First-principles data

spinel ZnGa2O4 (Fd-3m) by DFT-r2SCAN => D_calc 6.18 g/cm^3, signed distance to the hull of all other phases (positive above) -54 meV atom⁻¹, cohesive energy per atom 4.66 eV/atom; vs measured: density 6.1544 g/cm³
Pt₂Si (P6̄2m, hexagonal) by DFT-r2SCAN => D_calc 15.90 g/cm^3, signed distance to the hull of all other phases (positive above) 122 meV atom⁻¹, cohesive energy per atom 5.99 eV/atom, total DOS at the Fermi energy 0.18 per eV per atom; vs measured: density 16.271 g/cm³ (β, Fe2P type, X-ray density)
BaNbS3 (Pm-3m) by DFT-r2SCAN => D_calc 4.67 g/cm^3, signed distance to the hull of all other phases (positive above) 59 meV atom⁻¹, cohesive energy per atom 5.17 eV/atom, total DOS at the Fermi energy 0.28 per eV per atom
SrPt₂As₂ (P2₁/c, monoclinic) by r2SCAN+rVV10 => D_calc 10.56 g/cm^3, signed distance to the hull of all other phases (positive above) 55 meV atom⁻¹, cohesive energy per atom 4.91 eV/atom, total DOS at the Fermi energy 0.56 per eV per atom